Formula & Symmetry & System & Method & Remark & Result \\
\hline
ordered NiS0.5Se0.5 & P-6m2 & - & GGA-PBEsol & - & density of states within about 0.4 eV of the Fermi level 0.695 states/eV per atom \\
CoPdPtNi2 & Pc & 2 + 2 superlattice & GGA-PBE & - & density of states within about 0.4 eV of the Fermi level 1.265 states/eV per atom; spin polarisation near the Fermi level -60.96 %; largest spin moment on one atom 1.825 μB \\
Cd2TeSe & P4/mmm & 1 + 1 superlattice & WC & doubtful & density of states within about 0.4 eV of the Fermi level 0.299 states/eV per atom \\
SrCo2As2 & I4/mmm & - & GGA-PBE & - & density of states within about 0.4 eV of the Fermi level 0.730 states/eV per atom; spin polarisation near the Fermi level 15.88 %; largest spin moment on one atom 0.517 μB \\
TaMoAs2 & P2_1/m & - & TPSS & - & density of states within about 0.4 eV of the Fermi level 0.550 states/eV per atom \\
rutile NbO2 & P42/mnm & - & GGA-PBEsol & - & density of states within about 0.4 eV of the Fermi level 0.463 states/eV per atom \\
Co3Ag & P6_3/mmc & - & r²SCAN & doubtful & density of states within about 0.4 eV of the Fermi level 0.830 states/eV per atom; spin polarisation near the Fermi level -66.28 % \\
hcp cobalt & P6_3/mmc & - & GGA-PBEsol & doubtful & density of states within about 0.4 eV of the Fermi level 0.992 states/eV per atom; spin polarisation near the Fermi level -44.45 % \\
LaNiC2 & Amm2 & - & GGA-PBE & - & density of states within about 0.4 eV of the Fermi level 0.445 states/eV per atom \\
Ta2CN & P-6m2 & 4/4 SL & GGA-PBE & - & density of states within about 0.4 eV of the Fermi level 0.474 states/eV per atom \\
ZrTiSi2 & Pmn21 & - & PW91 & - & density of states within about 0.4 eV of the Fermi level 0.388 states/eV per atom \\
TaTiRu2Rh2Co2 & Pmmm & 1/1 SL & rSCAN & - & density of states within about 0.4 eV of the Fermi level 0.950 states/eV per atom \\
Ni4PtGeSi2 & Pmm2 & 1/1 SL & r²SCAN & doubtful: the average over energy may be far from the value at the Fermi level itself, and can even change the other way & density of states within about 0.4 eV of the Fermi level 0.560 states/eV per atom \\
Fe4CoCuNi2 & P4/mmm & 2/2 SL & GGA-PBE & - & density of states within about 0.4 eV of the Fermi level 0.964 states/eV per atom; spin polarisation near the Fermi level -48.82 %; largest spin moment on one atom 2.646 μB \\
ordered Ta0.5Nb0.5Ga3 & Cmme & 2/2 SL & GGA-PBE & - & density of states within about 0.4 eV of the Fermi level 0.229 states/eV per atom \\
TaNbC & P3m1 & - & GGA-PBE & - & density of states within about 0.4 eV of the Fermi level 0.384 states/eV per atom \\